First-principles data

Task: estimate the DFT (r2SCAN) result for Si2BAs (space group I-42d).
Answer: electron density of states mass 0.66 m_e, effective density of conduction states at 300 K 1.3e+19 per cm³, distance to the next conduction band 0.06 eV, hole mass 0.32 m_e, hole density of states mass 0.86 m_e and effective density of valence states at 300 K 2e+19 per cm³

Task: estimate the DFT (r2SCAN) result for PbZrSiO5 (space group C2/c).
Answer: electron density of states mass 4.1 m_e, effective density of conduction states at 300 K 2.1e+20 per cm³, distance to the next conduction band 0.27 eV, hole mass 1.3 m_e, hole density of states mass 1.5 m_e and effective density of valence states at 300 K 4.6e+19 per cm³